We ran r2SCAN on HSE06 geometries on a defect pair of a substitutional N dopant and a vacancy in diamond cubic Si (charge 0, spin 1/2, about Cs symmetry, nucleus: Si with 4 Si at 2.36 Å, 5.92 Å from the atom with the most spin, mean of 2 alike) and found that its site spin magnetisation (Voronoi-cell integration) is 0.017 electrons.